Simulation summary

DFT-LDA predicts that As replacing Se (next to 2 Ga and 4 In) in indium gallium selenide (InGaSe2) (space group P4/mmm, tetragonal) (1 out of 16) has an average DOS within approximately ±0.4 eV of the Fermi level of 0.367 states/eV per atom.

DFT (PBEsol) predicts that the (110) face of α-molybdenum monoboride (6.6 Å thick layer) has an average DOS within approximately ±0.4 eV of the Fermi level of 0.502 states/eV per atom.

DFT (r2SCAN) predicts that Ta2CN (space group P4/mmm, tetragonal) has an average DOS within approximately ±0.4 eV of the Fermi level of 0.355 states/eV per atom.

DFT (PBEsol) predicts that strontium copper arsenide (SrCu2As2) (space group I4/mmm, tetragonal) has an average DOS within approximately ±0.4 eV of the Fermi level of 0.362 states/eV per atom.

DFT (PBEsol) gives calcium cadmium germanide (CaCd3Ge) (space group P4/nmm, tetragonal) an average DOS within approximately ±0.4 eV of the Fermi level of 0.401 states/eV per atom.

LAK predicts that N replacing O (site 2 of 2) in strontium cobalt oxide (Sr2Co2O5) (space group P4/mmm, tetragonal) (x_N = 20%) (remark: doubtful) has an average DOS within approximately ±0.4 eV of the Fermi level of 0.340 states/eV per atom and an electron spin polarization in an energy window around EF of -61.86 %.

r2SCAN+rVV10 predicts that Ta6AlSiC4 (space group P-6m2, hexagonal) has an average DOS within approximately ±0.4 eV of the Fermi level of 0.304 states/eV per atom.

DFT (PBEsol) predicts that a neutral Te vacancy in SnCdTe2 (space group R-3m) (28-atom cell) has an average DOS within approximately ±0.4 eV of the Fermi level of 0.277 states/eV per atom.